DFT results

Crystal; Symmetry; System; Method; Remark; Result
VH4O2I2; C2/m, #12; -; DFT (PBEsol); doubtful; hole conductivity effective mass (directional harmonic mean) 7.404 m_e
Nb2FeNiSn2; I-42d; -; DFT (r2SCAN); -; "hole conductivity effective mass (directional harmonic mean) 1.945 m_e; shear modulus (VRH average) 81.73 GPa; Young's modulus E in the Hill approximation 210.2 GPa; elastic stiffness coefficient c11 301.5 GPa; elastic stiffness coefficient c12 93.92 GPa; elastic stiffness coefficient c13 94.20 GPa"
Al4GaP2Sb2As; C2, #5; -; DFT (r2SCAN); -; "hole conductivity effective mass (directional harmonic mean) 0.263 m_e; enthalpy of mixing ΔH_mix from the Imm2 end members GaAl4P2As3 and GaAl4P2Sb3 13.61 meV/atom"
AuAgRb2H6; I4/mmm, #139; -; LAK; -; hole conductivity effective mass (directional harmonic mean) 0.480 m_e
MgCdSe2; I-42d; -; hybrid DFT (HSE06); -; "hole conductivity effective mass (directional harmonic mean) 0.415 m_e; shear modulus (VRH average) 16.91 GPa; Young's modulus E in the Hill approximation 45.52 GPa; elastic stiffness coefficient c11 62.19 GPa; elastic stiffness coefficient c12 42.78 GPa; elastic stiffness coefficient c13 42.88 GPa"
BiSbSe3; -; 2D sheet; DFT (PBEsol); -; hole conductivity effective mass (directional harmonic mean) 0.799 m_e
CsInBr3; P-1; -; DFT (LDA); doubtful; hole conductivity effective mass (directional harmonic mean) 2.209 m_e
PbCoO6At; P312, #149; -; DFT (r2SCAN); -; hole conductivity effective mass (directional harmonic mean) 2.001 m_e
KLiNb2O6; R3; -; DFT (r2SCAN); doubtful; hole conductivity effective mass (directional harmonic mean) 2.432 m_e
Sn2Zr3Se8; C2/m; -; r2SCAN+SOC; -; hole conductivity effective mass (directional harmonic mean) 0.521 m_e
Al6AsN5; P31m, #157; -; DFT (PBEsol); doubtful; hole conductivity effective mass (directional harmonic mean) 1.605 m_e
Mg2SrI6; C2/m, #12; -; DFT (LDA); -; hole conductivity effective mass (directional harmonic mean) 0.772 m_e
W2SeTe3; P21/m, #11; -; revTPSS; -; hole conductivity effective mass (directional harmonic mean) 1.536 m_e
VAg2KO4; I-42m, #121; -; mBEEF; -; hole conductivity effective mass (directional harmonic mean) 1.266 m_e
Fe2SrO6; P-31m, #162; -; DFT (r2SCAN); not the ground state; "hole conductivity effective mass (directional harmonic mean) 1.478 m_e; shear modulus (VRH average) 49.90 GPa; Young's modulus E in the Hill approximation 130.8 GPa; elastic stiffness coefficient c11 225.9 GPa; elastic stiffness coefficient c12 97.71 GPa; elastic stiffness coefficient c13 72.26 GPa"
Al5P2As3; Imm2; -; r2SCAN+D3(BJ); -; hole conductivity effective mass (directional harmonic mean) 0.408 m_e